DFT-r2SCAN gives ScTi3Be2Si4 (Cm, No. 8) a magnetic moment of 0.00 μB/atom.